We ran LAK + Boltzmann transport with a constant relaxation time on Pt2Mo-type VNi$_2$ (r2SCAN structure, axes a < b < c) (remark: the same calculation in r2SCAN missed its lab check on Hall coefficients for a constant mean free path; a component's sign depends on the scattering that is assumed; so anisotropic that a polycrystal's value can lie far from the mean) and found that its ordinary weak-field Hall coefficient at 295 K (negative if electron-like) (field along a) is 2.00 ×10⁻¹⁰ m³/C, its ordinary weak-field Hall coefficient at 295 K (negative if electron-like) (field along b) is -0.301 ×10⁻¹⁰ m³/C, its ordinary weak-field Hall coefficient at 295 K (negative if electron-like) (field along c) is 0.854 ×10⁻¹⁰ m³/C and its ordinary weak-field Hall coefficient at 295 K (negative if electron-like) (averaged over directions) is 0.850 ×10⁻¹⁰ m³/C.

When Li$_3$In$_2$ in R$\bar{3}$m (r2SCAN structure) is calculated with HSE06 + Boltzmann transport with a constant mean free path (remark: the same calculation in r2SCAN missed its lab check), the ordinary weak-field Hall coefficient at 295 K (negative if electron-like) (field along a) is 2.59 ×10⁻¹⁰ m³/C, the ordinary weak-field Hall coefficient at 295 K (negative if electron-like) (field along c) is 5.65 ×10⁻¹⁰ m³/C and the ordinary weak-field Hall coefficient at 295 K (negative if electron-like) (averaged over directions) is 3.61 ×10⁻¹⁰ m³/C.

We ran PBEsol + Boltzmann transport with a constant mean free path on Nb$_5$Si$_3$B in P6$_3$/mcm (r2SCAN structure) (remark: the same calculation in r2SCAN missed its lab check; the mean Hall coefficient's sign depends on the scattering that is assumed) and found that its ordinary weak-field Hall coefficient at 295 K (negative if electron-like) (field along a) is -1.55 ×10⁻¹⁰ m³/C, its ordinary weak-field Hall coefficient at 295 K (negative if electron-like) (field along c) is 4.44 ×10⁻¹⁰ m³/C and its ordinary weak-field Hall coefficient at 295 K (negative if electron-like) (averaged over directions) is 0.446 ×10⁻¹⁰ m³/C.

We ran HSE06 + Boltzmann transport with a constant mean free path on Li$_2$AgSn in F$\bar{4}$3m (r2SCAN structure) (remark: the same calculation in r2SCAN missed its lab check) and found that its ordinary weak-field Hall coefficient at 295 K (negative if electron-like) is 2.41 ×10⁻¹⁰ m³/C.